Calculated properties

BeCu<sub>4</sub>O<sub>6</sub> (space group R-3m) was studied in SevenNet-l3i5 (machine-learned potential), where its wavenumber of the lowest-lying optical phonon at the Brillouin zone centre (negative if imaginary) equals -226.5 cm^-1.